Crystal; Symmetry; Case; Theory; Remark; Result; observed
TiRu₃Al₂; -; (010) film, thickness ≈ 13 Å, indexed as {110} in the underlying cubic cell, Ge substituted for the outermost Al; DFT (PBEsol); -; work function 4.74 eV; -
WMn₂Si; #225; Ta incorporated on the W sublattice, 1 in every 8 substituted; PET-OMAD-S (machine-learned potential); -; substitution energy -0.61 eV; -
Nb₂Co₇; #12; -; DFT (r2SCAN); doubtful; net moment 1.09 μB/atom; -
Ca₅Ga₃; #69; Na incorporated on the Ca sublattice (4-fold site), 1 in every 20 substituted; DFT (PBEsol); -; substitution energy 0.68 eV; -
In₄Ga₂PAs₅; #1; neutral In vacancy (site 2 of 4), 36-atom cell, μ_i = μ_i(pure element); DFT (PBEsol); -; defect formation energy 3.41 eV; -
Cu₂MoO₅; #12; neutral O vacancy (4-fold site), periodic cell with 32 atoms; DFT (PBEsol); doubtful: the moment doesn't fit the electron count, so bands are partly filled on this k-mesh; "density of states within about 0.4 eV of the Fermi level 0.337 states/eV per atom; spin polarisation near the Fermi level -21.66 %; net spin moment of the cell 2.125 μB; largest spin moment on one atom 0.506 μB"; -
TaPt₄(001) surface; #87; slab thickness = 11.7 Å; PET-MAD-S 1.6 (machine-learned potential); -; surface energy 2.36 J/m2; -
FeCo₂Pt; #99; -; PET-OMat-S (machine-learned potential); -; lowest optical phonon at the zone centre (negative if imaginary) 99.85 cm⁻¹; -
AlB5N6; P3m1; Ga substituting for B (site 5 of 5), 5% Ga; RS-DDH; -; "calculated widest gap near the Fermi level 4.793 eV; calculated gap between filled and empty levels 4.793 eV"; -
Cu₈Al; -; (100) film, thickness ≈ 8 Å, indexed as {110} in the underlying cubic cell, Co substituted for the outermost Cu; PBEsol+DMFT; -; "largest lasting moment of a d shell in the paramagnet 1.652 μB; largest instantaneous moment of a d shell 1.845 μB"; -
ordered Mg₀.₅Hg₀.₂₅Zn₀.₂₅Te; #115; In incorporated on the Zn sublattice, 1 in every 4 substituted; SevenNet-l3i5 (machine-learned potential); -; substitution energy 0.45 eV; -
InAl₂N₂As; #8; neutral N antisite on the As site (next to 3 Al and 1 In), 36-atom cell, μ_i = μ_i(pure element); DFT (r2SCAN); -; defect formation energy -2.09 eV; -
Cd2SnSiP4; I-4; (100) surface, 14.4 Å film; DFT (r2SCAN); -; calculated smallest direct gap 1.207 eV; -
MgSc5Pt4; P4/mmm; (110) surface, 9.4 Å film; HSE12s; -; calculated band gap 0.00 eV; -
PdNi₂Si₄; #166; -; r2SCAN+SOC; doubtful; density of states within about 0.4 eV of the Fermi level 0.244 states/eV per atom; -
Rb₂WClI₂Br₃; #42; -; DFT (PBEsol); doubtful: the cell and its end members may not have kept one structure; energy of mixing from Rb2WClBr5 and Rb2WClI5 in the I4mm structure 4.726 meV/atom; -
Hf2S3Te; C2/m; sheet, 1 layer; HISS+SOC; -; calculated smallest direct gap 0.926 eV; -
ordered Mg₂.₅Cd₀.₅Ga; #38; -; PET-OMat-S (machine-learned potential); -; volume 20.9 Å³/atom; -
SrSiO3; Pm-3m; Ir substituting for Si, 12.5% Ir; DD-r2SCANH; -; net spin moment of the cell 1 μB; -
ordered InP₀.₂₅As₀.₂₅Sb₀.₅; #38; Te incorporated on the As sublattice, 1 in every 4 substituted; DFT (LDA); doubtful; substitution energy 0.09 eV; -
Na(111) surface; #229; slab thickness = 19.3 Å; EAM (force field); -; surface energy 0.17 J/m2; Na (bcc, Im-3m): mean surface energy = 0.273 J/m² (polycrystal, ultrasonic measurement)
Mg₆ZnGa₂; #189; -; DFT (PBEsol); -; density of states within about 0.4 eV of the Fermi level 0.386 states/eV per atom; -
Mg2ZnHgSe2Te2; Amm2; -; MACE-MPA-0 (machine-learned potential); -; volume 30.5 Å³/atom; -
Ge4C; R-3m; -; hybrid DFT (HSE06); doubtful: it includes the strain energy of another functional's geometry; energy of formation 0.53 eV/atom; -
ScMnRh₂; #225; -; DFT (PBEsol); -; "elastic constant C12 131.6 GPa; elastic constant C44 81.48 GPa; largest spin moment on one atom 3.657 μB; Poisson's ratio (Hill average) 0.315; longitudinal speed of sound in a polycrystal 5.598 km/s; transverse speed of sound in a polycrystal 2.910 km/s"; -
AuGeTe₄; -; (100) film, ≈10-Å-thick layer with the outermost Te substituted by S, indices in the ordered crystal's lattice basis; rMS-RPBEl; -; work function 5.64 eV; -
Mo₂GaC MAX phase; #194; W incorporated on the Mo sublattice, 1 in every 16 substituted; MACE-MPA-0 (machine-learned potential); -; substitution energy 0.39 eV; -
Si3GeS4Se4; P1; -; HSE06+D3; -; "density 3.121 g/cm³; mean distance to the nearest neighbour 2.184 Å; lattice constant a 6.228 Å; lattice constant b 6.792 Å; lattice constant c 7.902 Å; mean distance from Si to its 4 nearest neighbours 2.202 Å"; -
MgGa(112̄0) surface; #187; slab thickness = 9.5 Å; rev-vdW-DF2; doubtful; density of states within about 0.2 eV of the Fermi level 0.412 states/eV per atom; -
Ca₂AgGa₆Sn; #115; neutral Sn antisite on the Ga site (site 3 of 4), 30-atom cell, μ_i = μ_i(pure element); hybrid DFT (HSE06); doubtful: it includes the strain energy of another functional's geometry; defect formation energy 0.80 eV; -
ordered Mg₀.₅Zn₀.₅Sn₂O₃; #8; sheet, 2-layer; MS0; doubtful; ionization energy 4.93 eV; -
TaNi₂Te₃; #11; sheet, 2-layer; r2SCAN+D3(BJ); -; density of states within about 0.2 eV of the Fermi level 0.423 states/eV per atom; -